Calculated properties

Q: What does r2SCAN+rVV10 give for a surface Si atom (bonded to 4 Ni and Si, and to Cl of the adsorbate; level with the adsorbate-free surface's top heavy atom; one of 2 alike) beside reacted Si2Cl6 (split into Cl4Si2 (on Ni and Si) and 2 × Cl (on Si)) on pristine NiSi(010) in the Pnma setting with b as the smallest lattice parameter (coverage 0.89 per nm²) (remark: the thin slab distorts; the surface is metastable, as it has a lower form; other products may be lower)?
A: The shortest bond length Si-Ni is 2.22 Å, the longest bond length Si-Ni is 2.35 Å, the bond length Si-Si is 2.55 Å and the bond length Si-Cl (to the adsorbate) is 2.35 Å.